[r2SCAN+rVV10 with PBEsol's Born charges and ε∞] Sr-site-substituted SrTiO3 in the perovskite structure (3 Ba per 4 f.u.), lowest arrangement found, (110) film clamped to the lattice of SrRuO3, space group Pmm2, pseudocubic axes a ≤ b, single domain at 0 K and fixed strain (remark: this method missed its lab check; for one orientation of the dopants; the cell is polar, so this may be a frozen ferroelectric's response; omits the quantum motion that keeps real SrTiO3 non-polar): mean zero-frequency dielectric permittivity ε(0) = 116, total (electronic + ionic) out-of-plane dielectric constant = 46.4, ε_a(0) = 55.1, static permittivity ε_b = 55.1, static permittivity ε_c = 238
[HSE06] Ge-doped monoclinic ZrO2 (P21/c) with 6.25% of cation sites doped and uncompensated O vacancies on 1.56% of O sites, fully relaxed, single Zr30Ge2O63 SQS (remark: not checked against measurements): one third of the trace of the static dielectric tensor at fixed strain = 19.0, average high-frequency dielectric constant ε_∞ = 4.53, ε_min^S (static, smallest principal value) = 16.7, intermediate principal low-frequency dielectric constant at constant strain, ionic plus electronic = 19.5, maximum principal static dielectric constant, strain-clamped = 21.0
[r2SCAN+rVV10] P42/nmc tetragonal HfO2, Ni on 9.38% of cation sites, compensating O vacancies on 4.69% of O sites, fully relaxed, single Hf29Ni3O61 SQS (remark: this method missed its lab check; the tetragonal cell is distorted, and is tetragonal only on average): one third of the trace of the static dielectric tensor at fixed strain = 21.8, ε_min^S (static, smallest principal value) = 20.6, intermediate principal low-frequency dielectric constant at constant strain, ionic plus electronic = 22.1, maximum principal static dielectric constant, strain-clamped = 22.6
[r2SCAN] Y,F-codoped polar orthorhombic Hf0.5Zr0.5O2 (Pca2₁) with Y on 6.25% of cation sites and F on 3.12% of anion sites, fully relaxed, single Hf15Zr15Y2O62F2 SQS: one third of the trace of the static dielectric tensor at fixed strain = 23.1, long-axis (a) static dielectric constant, strain-clamped = 20.1, ε_b at fixed strain (static) = 24.8, low-frequency dielectric constant along [001], the polar axis, at constant strain = 24.5
[LDA] 8-formula-unit anatase TiO2 cell containing 4 La_Ti and 2 oxygen vacancies (V_O), lowest-energy config. found, stress = 0, SG P21/c, ideal anatase axes, a ≤ b, single domain, const. strain, T = 0 K (remark: the same calculation in r2SCAN+rVV10 missed its lab check; the anatase cell is probably only metastable; the anatase cell is partly reconstructed): mean zero-frequency dielectric permittivity ε(0) = 13.4, ε_a(0) = 12.2, static permittivity ε_b = 15.2, static permittivity ε_c = 12.8
[LDA] a (111) superlattice of perovskite SrTiO3 and BaZrO3, 3 and 1 cation planes in turn, stress-free, space group P1, pseudocubic axes a ≤ b ≤ c, single domain at 0 K and fixed strain (remark: the same calculation in r2SCAN+rVV10 missed its lab check; functionals disagree on how polar it is; the cell is polar, so this may be a frozen ferroelectric's response; omits the quantum motion that keeps real SrTiO3 non-polar): mean zero-frequency dielectric permittivity ε(0) = 210, out-of-plane ε_s = 162, ε_a(0) = 244, static permittivity ε_b = 197, static permittivity ε_c = 188
[LDA] rutile-type TiO2–ZrO2 superlattice with (100) interfaces, 1 and 3 cation planes in turn, stress-free, space group P2, the ideal rutile cell's axes, single domain at 0 K and fixed strain (remark: the same calculation in r2SCAN+rVV10 missed its lab check; the cell is polar, so this may be a frozen ferroelectric's response; undoped rutile TiO2 comes out much too soft): mean zero-frequency dielectric permittivity ε(0) = 34.9, out-of-plane ε_s = 36.6, ε_a(0) = 36.6, static permittivity ε_b = 38.1, static permittivity ε_c = 29.9
[r2SCAN+rVV10] polar orthorhombic (Pca21) HfO2 with Gd on 3.12% of the cation sites and Nb on 3.12% of the cation sites, stress-free, one quasi-random Hf30GdNbO64 cell: one third of the trace of the static dielectric tensor at fixed strain = 21.6, long-axis (a) static dielectric constant, strain-clamped = 19.3, ε_b at fixed strain (static) = 23.5, low-frequency dielectric constant along [001], the polar axis, at constant strain = 22.1
[r2SCAN+rVV10] Hf0.5Zr0.5O2 (polar orthorhombic Pca2₁) doped with Sr on 6.25% of the cation sublattice and charge-balanced by vacancies on 3.12% of O sites, (111)-oriented film at +2% biaxial strain, single Hf15Zr15Sr2O62 special quasirandom structure (remark: not checked against measurements; linear only in small fields): one third of the trace of the static dielectric tensor at fixed strain = 28.1, out-of-plane static relative permittivity of the film, strain-clamped = 26.9, long-axis (a) static dielectric constant, strain-clamped = 24.4, ε_b at fixed strain (static) = 26.6, low-frequency dielectric constant along [001], the polar axis, at constant strain = 33.3
[PBEsol] HfO2 with the monoclinic P21/c crystal structure, coherent with the (111) plane of the polar phase at -1% biaxial strain, in its own most stable orientation (remark: not checked against measurements; the monoclinic phase is strongly distorted): one third of the trace of the static dielectric tensor at fixed strain = 21.8, strain-clamped static permittivity along the film normal, long axis at ~55° and twofold axis at ~55° to the normal, normal within its acute angle = 20.3, average high-frequency dielectric constant ε_∞ = 4.94, ε_min^S (static, smallest principal value) = 15.3, intermediate principal low-frequency dielectric constant at constant strain, ionic plus electronic = 21.3, maximum principal static dielectric constant, strain-clamped = 28.8
[r2SCAN+rVV10 with PBEsol's Born charges and ε∞] rutile-phase TiO2 with 6 substitutional Zr on the Ti sublattice per 8-formula-unit supercell, one quasirandom arrangement, zero-stress geometry, space group Cm (No. 8), ideal rutile axis convention a ≤ b, one domain, strain clamped, 0 K (remark: this method missed its lab check; the cell is polar, so this may be a frozen ferroelectric's response; undoped rutile TiO2 comes out much too soft): mean zero-frequency dielectric permittivity ε(0) = 46.4, ε_a(0) = 47.1, static permittivity ε_b = 47.1, static permittivity ε_c = 44.9
[r2SCAN+rVV10] P42/nmc tetragonal HfO2, Dy on 18.8% of cation sites, compensating O vacancies on 4.69% of O sites, fully relaxed, single Hf26Dy6O61 SQS (remark: this method missed its lab check; the tetragonal cell is distorted, and is tetragonal only on average; nearer to cubic than to tetragonal): one third of the trace of the static dielectric tensor at fixed strain = 28.7, ε_min^S (static, smallest principal value) = 25.1, intermediate principal low-frequency dielectric constant at constant strain, ionic plus electronic = 26.1, maximum principal static dielectric constant, strain-clamped = 34.8
[r2SCAN+rVV10] P42/nmc tetragonal ZrO2, Zn on 9.38% of cation sites, compensating O vacancies on 4.69% of O sites, fully relaxed, single Zr29Zn3O61 SQS (remark: this method missed its lab check; the tetragonal cell is distorted, and is tetragonal only on average): one third of the trace of the static dielectric tensor at fixed strain = 27.9, ε_min^S (static, smallest principal value) = 25.4, intermediate principal low-frequency dielectric constant at constant strain, ionic plus electronic = 27.4, maximum principal static dielectric constant, strain-clamped = 30.8
[r2SCAN] Gd,Ce-codoped polar orthorhombic (Pca2_1) Hf0.5Zr0.5O2 with Gd on 6.25% and Ce on 3.12% of the cation sites and compensating vacancies on 1.56% of the O sites, fully relaxed, single Zr15Hf14Gd2CeO63 SQS: one third of the trace of the static dielectric tensor at fixed strain = 24.6, long-axis (a) static dielectric constant, strain-clamped = 21.2, ε_b at fixed strain (static) = 26.0, low-frequency dielectric constant along [001], the polar axis, at constant strain = 26.6
[r2SCAN+rVV10 with PBEsol's Born charges and ε∞] rutile-phase TiO2 doped substitutionally with 1 Al in place of Ti and interstitially with 1 H per 8 formula units, lowest-energy configuration sampled, (110) thin film at -2% biaxial epitaxial strain, space group P1, axes referred to ideal rutile with a ≤ b, monodomain at 0 K and constant strain (remark: this method missed its lab check; the cell is polar, so this may be a frozen ferroelectric's response; undoped rutile TiO2 comes out much too soft): mean zero-frequency dielectric permittivity ε(0) = 51.8, total (electronic + ionic) out-of-plane dielectric constant = 60.6, ε_a(0) = 46.3, static permittivity ε_b = 55.0, static permittivity ε_c = 54.0
[LDA] P42/nmc tetragonal Hf0.5Zr0.5O2, Gd on 6.25% of cation sites, compensating O vacancies on 1.56% of O sites, film constrained in plane to the (111) net of the polar phase, biaxially strained by -2%, own lowest-energy orientation, alloy modeled by one Hf15Zr15Gd2O63 SQS (remark: the same calculation in r2SCAN+rVV10 missed its lab check; the tetragonal cell is distorted, and is tetragonal only on average): one third of the trace of the static dielectric tensor at fixed strain = 30.8, out-of-plane static permittivity at fixed strain, fourfold axis about 55° from the film normal = 36.0, ε_min^S (static, smallest principal value) = 21.5, intermediate principal low-frequency dielectric constant at constant strain, ionic plus electronic = 33.4, maximum principal static dielectric constant, strain-clamped = 37.5
[LDA] Sc/P co-substituted anatase TiO2 with 1 Sc and 1 P on the Ti sublattice per 8 f.u., most stable configuration found, fully relaxed cell, monoclinic Cm, parent anatase axes with a ≤ b, monodomain, constant strain, T = 0 K (remark: the same calculation in r2SCAN+rVV10 missed its lab check): mean zero-frequency dielectric permittivity ε(0) = 26.2, ε_a(0) = 31.5, static permittivity ε_b = 28.4, static permittivity ε_c = 18.8
[LDA] ZrO2 (polar orthorhombic Pca2₁) doped with Er on 6.25% of the cation sublattice and charge-balanced by vacancies on 1.56% of O sites, (001)-oriented film at 0% biaxial strain, single Zr30Er2O63 special quasirandom structure (remark: not checked against measurements): one third of the trace of the static dielectric tensor at fixed strain = 24.8, out-of-plane static relative permittivity of the film, strain-clamped = 27.4, average high-frequency dielectric constant ε_∞ = 5.41, long-axis (a) static dielectric constant, strain-clamped = 21.0, ε_b at fixed strain (static) = 26.2, low-frequency dielectric constant along [001], the polar axis, at constant strain = 27.4
[r2SCAN] Ce-doped o-HfO2 (Pca2₁) at 12.5% of the cation sites, with the dopants layered in successive adjacent cation planes perpendicular to b, supercell of Hf28Ce4O64, σ_ij = 0 for all components: one third of the trace of the static dielectric tensor at fixed strain = 24.8, long-axis (a) static dielectric constant, strain-clamped = 21.3, ε_b at fixed strain (static) = 26.2, low-frequency dielectric constant along [001], the polar axis, at constant strain = 27.0
[r2SCAN+rVV10] monoclinic (P21/c) ZrO2 with Sn on 37.5% of the cation sites, stress-free, one quasi-random Zr20Sn12O64 cell (remark: the monoclinic phase is strongly distorted): one third of the trace of the static dielectric tensor at fixed strain = 20.8, ε_min^S (static, smallest principal value) = 14.9, intermediate principal low-frequency dielectric constant at constant strain, ionic plus electronic = 20.5, maximum principal static dielectric constant, strain-clamped = 27.0
[r2SCAN+rVV10] Ce-doped tetragonal Hf0.25Zr0.75O2 (P42/nmc) with 6.25% of the cation sites substituted, fully relaxed, single Zr23Hf7Ce2O64 SQS (remark: this method missed its lab check): one third of the trace of the static dielectric tensor at fixed strain = 52.4, ε_min^S (static, smallest principal value) = 19.4, intermediate principal low-frequency dielectric constant at constant strain, ionic plus electronic = 67.3, maximum principal static dielectric constant, strain-clamped = 70.5
[PBEsol] rutile-type TiO2–GeO2 superlattice with (001) interfaces, layers alternately 2 and 2 cation planes thick, stress-free, space group P-421m, a ≤ b in the ideal rutile setting, mechanically clamped single-domain response at 0 K (remark: the same calculation in r2SCAN+rVV10 missed its lab check; undoped rutile TiO2 comes out much too soft): mean zero-frequency dielectric permittivity ε(0) = 255, out-of-plane ε_s = 31.1, ε_a(0) = 367, static permittivity ε_b = 367, static permittivity ε_c = 31.1
[PBEsol] Ba-site-substituted BaZrO3 in the perovskite structure (4 Ca per 8 f.u.), one quasi-random cell, stress-free, space group Pm, pseudocubic axes a ≤ b ≤ c, single domain at 0 K and fixed strain (remark: the same calculation in r2SCAN+rVV10 missed its lab check; the perovskite cell's tilts and polarity may come from its cation order; the cell is polar, so this may be a frozen ferroelectric's response): mean zero-frequency dielectric permittivity ε(0) = 45.3, ε_a(0) = 42.6, static permittivity ε_b = 54.3, static permittivity ε_c = 39.0
[LDA] (Gd,Si):HfO2, tetragonal P42/nmc, 12.5% Gd plus 6.25% Si cation-site substitution with compensating vacancies on 3.12% of O sites, fully relaxed, single Hf26Gd4Si2O62 SQS (remark: the same calculation in r2SCAN+rVV10 missed its lab check; the tetragonal cell is distorted, and is tetragonal only on average): one third of the trace of the static dielectric tensor at fixed strain = 24.8, ε_min^S (static, smallest principal value) = 21.2, intermediate principal low-frequency dielectric constant at constant strain, ionic plus electronic = 26.3, maximum principal static dielectric constant, strain-clamped = 26.8